{"compound": "PrMoO3", "space_group": "Pnma", "method": "r²SCAN+U", "remark": "4f moments left out", "magnetic moment per atom [μ_B/atom]": 0.00}
{"compound": "CsLiSO4", "space_group": "F-43m", "method": "r²SCAN0", "theoretical Eg^dir [eV]": 8.20, "ρ_calc [g cm⁻³]": 3.35}
{"compound": "hafnium iron germanide (HfFe2Ge2)", "space_group": "Pbcm", "method": "r²SCAN", "magnetic moment per atom [μ_B/atom]": 0.00}
{"compound": "LiLaSiO4", "space_group": "Pbcn", "method": "HSE06", "theoretical band gap [eV]": 6.54}